{"compound": "Ti4MoWC4", "space_group": "Pm", "method": "RPA@r2SCAN", "heat of formation [eV atom⁻¹]": -0.67}
{"compound": "hexagonal CaCo₃SnGe", "space_group": "P6̄m2, hexagonal", "method": "mBEEF", "remark": "doubtful: it includes the strain energy of another functional's geometry", "heat of formation [eV atom⁻¹]": -0.15}
{"compound": "orthorhombic Ba₆Sr₂MgCa₃", "space_group": "Imm2, orthorhombic", "method": "PBEsol", "heat of formation [eV atom⁻¹]": 0.03}
{"compound": "rhombohedral ordered Cs₀.₅RbNa₁.₅P", "space_group": "R3̄m, rhombohedral", "method": "PBEsol+D3(BJ)", "heat of formation [eV atom⁻¹]": -0.32}
{"compound": "Ta4Rh", "space_group": "I4/m", "method": "r2SCAN+SOC", "heat of formation [eV atom⁻¹]": -0.25}
{"compound": "Ca2HfZr3Ir4", "space_group": "C222", "method": "PBEsol", "heat of formation [eV atom⁻¹]": -0.66}
{"compound": "monoclinic PdGeS₄", "space_group": "C2/m, monoclinic", "method": "r2SCAN+D3(BJ)", "heat of formation [eV atom⁻¹]": -0.40}
{"compound": "orthorhombic ordered PbGe₀.₄Si₀.₆", "space_group": "Imm2, orthorhombic", "method": "rev-vdW-DF2", "remark": "doubtful: it includes the strain energy of another functional's geometry", "heat of formation [eV atom⁻¹]": 0.34}
{"compound": "monoclinic InGa₂NAs₂", "space_group": "Cm, monoclinic", "method": "PBEsol", "heat of formation [eV atom⁻¹]": -0.15}
{"compound": "hexagonal K₂HfH₆", "space_group": "P6̄2m, hexagonal", "method": "BLYP", "heat of formation [eV atom⁻¹]": -0.37}
{"compound": "orthorhombic PbHg₄Te₅", "space_group": "Imm2, orthorhombic", "method": "LDA", "remark": "doubtful: it includes the strain energy of another functional's geometry", "heat of formation [eV atom⁻¹]": -0.10}
{"compound": "Cs2PoBr5Cl", "space_group": "I4mm", "method": "PBEsol", "heat of formation [eV atom⁻¹]": -1.34}